Simulation summary

Task: estimate the r²SCAN+rVV10 with HSE06 band edges result for Sr<sub>3</sub>GaN<sub>3</sub> (0001) on top of CeO<sub>2</sub> (111).
Answer: valence offset (film less substrate) 2.01 eV and conduction offset (film less substrate) -0.0485 eV